With DD-RSH-CAM, we obtain for Ni on Mo's site in 3R-MoS2 (R3m) a nearest-neighbor Ni-S distance (charge state -3) of 2.32 Å and an off-centre displacement of the Ni atom at charge -3 of 0.41 Å.